InAlP2 (P-4m2) with Mg on 3.12% of the Al sites (3.4×10²⁰ cm⁻³), ordered alloy, periodic array of neutral dopants, at the undoped r2SCAN lattice, site symmetry -42m; r²SCAN (remark: not checked against measurements); average distance from Mg to its nearest neighbors 2.503 Å; off-site displacement of the magnesium atom 0.00 Å; mean bond distance between the atom to be replaced and its first neighbours in the perfect host crystal 2.389 Å
BP (F-43m) at a substitutional Mg doping level of 6.7×10²⁰ cm⁻³ (B-site dopant fraction x = 1.56%), periodic array of neutral dopants, at the undoped r2SCAN lattice, site symmetry -43m; r²SCAN (remark: not checked against measurements); average distance from Mg to its nearest neighbors 2.270 Å; off-site displacement of the magnesium atom 0.00 Å; mean bond distance between the atom to be replaced and its first neighbours in the perfect host crystal 1.964 Å